compound	symmetry	functional	plasma frequency [eV]	rms Fermi velocity [×10⁵ m/s]	resistivity times mean free path [×10⁻¹⁶ Ω m²]	lowest plasma frequency [eV]	highest plasma frequency [eV]	resistivity times mean free path along best axis [×10⁻¹⁶ Ω m²]
Ca3CuAl3Sn2	P-62m	DFT (r2SCAN)	2.98	5.55	32.8	2.98	2.99	29.6
Ba4Au3In	Pmm2	DFT (r2SCAN)	2.84	4.20	27.6	1.53	3.51	18.4